SCAN run on Cu2AgNi [P2/m, no. 10] finished: density of states within about 0.2 eV of the Fermi level = 0.487 states/eV per atom, mean Fermi velocity = 5.281 10⁵ m/s
MS-B86bl run on NbZr2B4 [Immm, no. 71] finished: density of states within about 0.2 eV of the Fermi level = 0.373 states/eV per atom
optB88-vdW run on TiWS2Se2 [P-6m2, no. 187], +2.4% isotropic strain within the (0001) plane (remark: doubtful: the average over energy may be far from the value at the Fermi level itself, and can even change the other way) finished: density of states within about 0.2 eV of the Fermi level = 0.507 states/eV per atom
LAK run on hcp tantalum [P6_3/mmc, no. 194] finished: density of states within about 0.2 eV of the Fermi level = 1.237 states/eV per atom
PBEsol run on Ge2Si [I4/mmm, no. 139], initial space group I4/mmm finished: density of states within about 0.2 eV of the Fermi level = 0.423 states/eV per atom, mean Fermi velocity = 11.77 10⁵ m/s
r2SCAN run on LaMg2Li [Fm-3m, no. 225] finished: density of states within about 0.2 eV of the Fermi level = 0.626 states/eV per atom, mean Fermi velocity = 3.508 10⁵ m/s
vdW-DF2 run on monoclinic barium bismuthate [C2/m, no. 12] finished: density of states within about 0.2 eV of the Fermi level = 0.153 states/eV per atom
PBEsol run on AuPd2CuSn2 [P3m1], +1% uniaxial strain along [1-100] finished: density of states within about 0.2 eV of the Fermi level = 0.315 states/eV per atom, energy relative to the unstrained cell = -0.051 meV/atom, uniaxial stress, positive in tension = -0.565 GPa
PBEsol run on Co2Ag3 [R-3m] finished: density of states within about 0.2 eV of the Fermi level = 1.034 states/eV per atom, spin polarisation near the Fermi level = -71.92 %, largest spin moment on one atom = 1.730 μB
r2SCAN run on YFe2NiGa4 [R-3m] finished: density of states within about 0.2 eV of the Fermi level = 0.448 states/eV per atom, spin polarisation near the Fermi level = -10.51 %, shear modulus (Hill average) = 41.36 GPa, Young's modulus (Hill average) = 109.6 GPa, elastic constant C11 = 198.2 GPa, elastic constant C12 = 89.98 GPa
PBEsol run on RuMnSi4 [P4/mmm, no. 123] (remark: doubtful) finished: density of states within about 0.2 eV of the Fermi level = 0.453 states/eV per atom
r2SCAN run on AlCo4Mn2Ge [P4/mmm, no. 123], -1.5% uniaxial strain parallel to [001] finished: density of states within about 0.2 eV of the Fermi level = 0.431 states/eV per atom, spin polarisation near the Fermi level = 62.74 %, largest spin moment on one atom = 3.096 μB, energy relative to the unstrained cell = 1.608 meV/atom, uniaxial stress, positive in tension = -2.875 GPa